According to DFT (r2SCAN), O5Y2Zr in Cmcm, orthorhombic has a high-frequency dielectric constant of 3.64, a minimum optical phonon frequency at q = 0 of 94 1/cm and an ω_max(Γ) with LO–TO splitting of 770 1/cm.

At the hybrid DFT (HSE06) level, Na2PdPtIn in P2/m shows a theoretical VBM–CBM gap of 0.00 eV.

According to DFT (r2SCAN), F12LiMg4Rh in Cmm2, orthorhombic has a formation energy of -3.31 eV per atom.

At the DFT (r2SCAN) level, a neutral Cu vacancy in Li3Tl3Cu2In2S10 in C2 (Cu-rich) shows a formation energy E_f of 1.41 eV.

According to DFT (r2SCAN), CoRh2 in P-6m2, hexagonal has a formation energy of 0.02 eV per atom.

At the DFT (r2SCAN) level, the (210) surface of La3BeCN2 in P4/mmm shows a work function Φ of 2.13 eV.

At the PBEsol ΔSCF level, SrSiN2 in P21/c shows a Stokes shift of the Ce³⁺ emission of 0.56 eV.

According to a learned potential, on slabs that it relaxed and DFT didn't, Cu3Ge5P6 in I-43m has an average surface energy of the equilibrium crystal shape from slabs relaxed with a machine-learned potential rather than DFT of 1.15 J m⁻², a relative area of the predominant {hkl} family on the equilibrium crystal shape (ECS), from MLIP-optimized slabs without DFT reoptimization of 51 %, a Wulff shape flatness (MLIP-relaxed slabs, no DFT relaxation) of 1, an equilibrium crystal shape (ECS) elongation from MLFF-relaxed slabs without DFT relaxation of 1 and an ECS sphericity from MLFF-relaxed slabs without DFT relaxation of 0.98.

At the DFT (r2SCAN) level, B4TaW3 in Pmm2, orthorhombic shows a magnetic moment of 0.00 μB per atom.

According to DFT (r2SCAN), the Al5Re3Sm4(100) surface in C2221, orthorhombic has a work function Φ of 4.03 eV.

At the DFT (r2SCAN) level, the Cu4GeNi(100) surface in P4/nmm, tetragonal shows a surface energy per unit area of 1.58 J m⁻².

According to HSE06+D3, Ag2GeS4Sr in I222, orthorhombic has a theoretical smallest direct gap of 1.73 eV and a calculated density of 4.88 g/cc. Experiment gives Ag2GeS4Sr (tetragonal, I-42m) a density of 4.688 g/cm³ (calculated from X-ray cell).

According to DFT (r2SCAN), Ge3Pr3Sm2 in I4cm, tetragonal has a formation energy of -0.79 eV per atom.

At the DFT (r2SCAN) level, the Ga16NiO40Sn6Ti(101) surface in P1, triclinic (no spin) shows a surface energy per unit area of 1.03 J m⁻².

At the hybrid DFT (HSE06) level, bromapatite (BrCa5O12P3) shows a V/N of 13.4 A^3/atom.

According to an optimally tuned hybrid (PBE-based, with a spin-orbit correction), BaCuFS in P4/nmm, tetragonal has a theoretical optimally tuned hybrid-functional separation between the lowest direct gap and the fundamental gap of 0.00 eV.

According to DFT (r2SCAN), LuN3O2P2 in Pnma, orthorhombic has a V/N of 11.8 A^3/atom.

At the DFT (r2SCAN) level, monoclinic Cu2S3Si shows a V/N of 17.4 A^3/atom.

At the DD-r2SCANH with spin-orbit coupling level, AgCdCuGeSe4 in I-4, tetragonal shows a theoretical VBM–CBM gap of 0.59 eV.

According to DFT (r2SCAN), W5Si3 in I4/mcm (slab: large) has an adsorption energy of H2O calculated with the r²SCAN functional of -0.95 eV.

At the hybrid DFT (HSE06) level, CuHf3O24V8 in P-1, triclinic shows a theoretical VBM–CBM gap of 2.39 eV.

According to DFT (r2SCAN), the C2HfN4(001) surface in Pbcn, orthorhombic has a surface energy per unit area of 0.53 J m⁻².

At the DFT (r2SCAN) level, AlPbRu3Ti3 in I4/mmm, tetragonal (no spin) shows a formation energy of -0.60 eV per atom.

According to DFT (r2SCAN), Y7ScO12 in C2/c has a shear modulus of 67 GPa and an elastic modulus (E) of 176 GPa.